S5 Sc7 Sn1 [Cmcm, orthorhombic] by r2SCAN -> occupation n_3d per Sc atom 2.0, Sc 3d-band center vs. EF (occupied states) -2.86 eV, occupation n_5s per Sn atom 1.4, Sn 5s-band center vs. EF (occupied states) -7.86 eV, occupation n_5p per Sn atom 3.3, Sn 5p-band center vs. EF (occupied states) -2.48 eV
La3 Pd3 Te4 [I-43d, cubic] by r²SCAN+rVV10 -> La 5d PDOS at EF (states/eV/La atom) 1.12, La 4f PDOS at EF (states/eV/La atom) 0.35, Pd 4d PDOS at EF (states/eV/Pd atom) 0.24, Te 5s PDOS at EF (states/eV/Te atom) 0.052, Te 5p PDOS at EF (states/eV/Te atom) 0.25